{"formula": "the reaction SiH2Cl2* → SiH2Cl* + Cl* on Ni/Si-terminated NiSi(111)", "xc": "RPBE//rev-vdW-DF2", "remark": "the saddle is mainly another motion than the bond's breaking; further bonds break past the saddle; the reactant is unbound in this method, so this means little", "E_TS − E_IS, with the adsorbed reactant as initial state [eV]": 0.51}
{"formula": "the gas-phase dissociation GeFCl → GeCl + F", "xc": "B2GP-PLYP-D3(BJ)//ωB97X-D3(BJ)", "remark": "not checked against measurements", "BDE at 0 K [eV]": 5.42}
{"formula": "a-Al2O3 with an OH site density of 7.2 sites/nm²", "case": "octylphosphonic acid adsorbed, lateral cell area: 2.22 nm²", "xc": "r2SCAN+rVV10", "remark": "not checked against measurements; includes a surface proton's move; one patch of a glass that a learned potential made; the slab has a lower form", "adsorption energy for molecular (undissociated) adsorption, negative if favourable [eV]": -2.93}
{"formula": "silicon", "case": "Ca_i defect, charge +1, spin 1/2, about C3v symmetry, nucleus: Ca with 10 Si at 2.55 to 2.83 Å, part of the defect and with the most spin", "xc": "DD-PBE0 on HSE06 geometries", "remark": "probably depends on the cell's size; the isotropic part lacks core polarization", "isotropic ⁴³Ca hyperfine coupling a [MHz]": -0.23, "axial ⁴³Ca hyperfine coupling b (A∥ = a + 2b) [MHz]": -0.39}